Q: What does r2SCAN give for the (100) facet of RhSbSc in F-43m?
A: The workfunction is 3.99 eV.

Task: estimate the LDA result for the (110) facet of Ga2ScZn in P4/mmm.
Answer: workfunction 4.19 eV

Q: What does r2SCAN give for the (101) facet of Ag2Mg10Y in Fmmm?
A: The workfunction is 3.50 eV.

Q: What does r2SCAN give for the (010) surface of Ba2PdGe3 in Fmmm?
A: The workfunction is 1.31 eV.

Task: estimate the r2SCAN result for the (100) surface of Sr2Ag2Al in Immm.
Answer: workfunction 2.21 eV

Task: estimate the r2SCAN result for the (312) facet of AlZr2 in I4/mcm.
Answer: workfunction 3.84 eV

Task: estimate the r2SCAN result for the (010) facet of CdGeK in P21/c.
Answer: workfunction 2.60 eV

Task: estimate the r2SCAN result for the (100) surface of Pr2Pd2Ag in P4/mbm.
Answer: workfunction 3.63 eV

Task: estimate the r2SCAN result for the (010) surface of AgBiPtS2 in Cmc21.
Answer: workfunction 5.01 eV

Q: What does r2SCAN+rVV10 give for the (11-20) facet of Ti2Zr in P6/mmm?
A: The workfunction is 4.39 eV.

Task: estimate the r2SCAN result for the (102) facet of Ga5NiSc in P4/mmm (NSP calculation).
Answer: workfunction 4.28 eV

Q: What does r2SCAN give for the (110) facet of L21 AlCo2Hf?
A: The workfunction is 4.32 eV.